Simulation summary

## Ba2CdTe3 (Pnma)
DFT-HSE06 results
calculated smallest direct band-gap energy E_g,dir: 2.16 eV